| formula | case | theory | remark | maximum energy along the proposed reaction path, relative to the adsorbed reactant [eV] |
|---|---|---|---|---|
| the reaction AlH3(N(CH3)3)* → AlH3* + N(CH3)3* on Rh(111) precovered with 2.5 Me-amd per nm² | 1.57 nm² cell, Me-amd: N,N'-dimethylacetamidinate | RPBE//rev-vdW-DF2 | it may split as it lands; no saddle, and the path may rise further | 0.21 |